Calculated properties

CoNiGeSi in Pmc2_1 was studied in MACE-MPA-0 (machine-learned potential), where its volume equals 12.6 Å³/atom.

ordered GeS0.2Se0.4Te0.4 in R3m was studied in PBEsol, where its volume equals 23.0 Å³/atom.